Calculated properties

compound	case	functional	remark	Gibbs energy rise at 25 °C (between the two points that set ωB97M-V's barrier) [kJ/mol]
aqueous cleavage of the Sn-O bond of Sn(CH3)(OH)2-OSn(OH)2CH3 (a cluster model of a tin-oxo resist) by acetic acid	plus 3 explicit H2O, etchant conc. 1 M, route beginning with attachment of the incoming group to the metal	B3LYP-D4/C-PCM	this method missed its lab check; rough, as its top isn't a saddle; the metal has fewer neighbors than in many solids, so may react far more easily than its film; the metal may hold too few waters; ωB97M-V's barriers on metals are below measured ones; forms with a further bridge, which can be much lower, were left out	39.6
the aqueous oxidation of the Si-H bond of SiH2(GeH3)-H (a cluster model of SiGe) by H2O2 with F⁻	3 further explicit waters, etchant at 1 mol/L, its parts already together, multistep oxidation	B3LYP-D4/C-PCM	this method missed its lab check	117.3
aqueous cleavage of the Si-H bond of Si(OH)3-H by HF with H3O⁺	with 3 extra water molecules treated explicitly, 1 mol L⁻¹ preassembled etchant, via an associative pathway	B3LYP-D4/C-PCM	this method missed its lab check	83.7
water-induced Si–Ge bond scission in aqueous Si(GeH3)(OH)2-GeH3 (a molecular model of SiGe)	associative pathway in pure water, 2 extra explicit H2O	B3LYP-D4/C-PCM	this method missed its lab check; ωB97M-V's barriers for Ge and SiGe are far above those from measured etch rates	75.1
aqueous cleavage of the Si-O bond of Si(CH=CH2)(CH3)2-OSiH3 (a cluster model of a silylated oxide or low-k film) by HF	3 additional explicit water molecules, 1 M etchant, associative mechanism	B3LYP-D4/C-PCM	this method missed its lab check	112.0
Zr–N bond-breaking step in wet etching of surface-oxidized zirconium nitride by aqueous HF with H3O⁺ (ZrF3-NH2 cluster)	via initial addition of the incoming ligand to the metal, 1 M etchant as a preformed complex, 3 added explicit waters	B3LYP-D4/C-PCM	this method missed its lab check; the metal has fewer neighbors than in many solids, so may react far more easily than its film; the metal may hold too few waters; ωB97M-V's barriers on metals are below measured ones	62.4
TaO(OH)2–OTaO(OH)2 + H3O⁺(aq) (Ta–O acid hydrolysis, Ta2O5 cluster model)	1 M etchant, +6 explicit H2O, hydrolytic cleavage	B3LYP-D4/C-PCM	this method missed its lab check; the metal has fewer neighbors than in many solids, so may react far more easily than its film; the metal may hold too few waters; ωB97M-V's barriers on metals are below measured ones; forms with a further bridge, which can be much lower, were left out	60.3
Si-H scission in SiH2(CH3)-H, a cluster model of hydrogen-rich SiC or SiCO, by OH⁻ in water	3 additional explicit water molecules, 1 M etchant, associative mechanism	B3LYP-D4/C-PCM	this method missed its lab check	86.9
aqueous Si(SiH3)3–F + H3O⁺ acid hydrolysis reaction (Si–F cleavage, cluster model of Si following a halogen etch)	reactants plus 6 explicit H2O, etchant conc. 1 M, direct non-adduct route	B3LYP-D4/C-PCM	this method missed its lab check; probably too high, as the hydronium must stay beside the bond	72.6
aqueous Si(GeH3)3-OH + HF + H3O⁺ reaction (Si–O cleavage, SiGe cluster model)	with 3 extra water molecules treated explicitly, 1 mol L⁻¹ preassembled etchant, via an associative pathway	B3LYP-D4/C-PCM	this method missed its lab check; rough, as its top isn't a saddle	53.9
Si–O bond-breaking reaction in H3PO4-assisted aqueous hydrolysis of a low-k organosilicate, modeled by the Si(CH3)2F-OSiH3 cluster	3 additional explicit water molecules, 1 M etchant, associative mechanism	B3LYP-D4/C-PCM	this method missed its lab check	92.8
the aqueous cleavage of the Hf-N bond of Hf(OH)3-NH2 (a cluster model of the oxidised surface of a nitride of Hf) by HF with H3O⁺	3 further explicit waters, etchant at 1 mol/L, its parts already together, a path on which the metal first binds the new group	B3LYP-D4/C-PCM	this method missed its lab check; the metal has fewer neighbors than in many solids, so may react far more easily than its film; the metal may hold too few waters; ωB97M-V's barriers on metals are below measured ones	52.2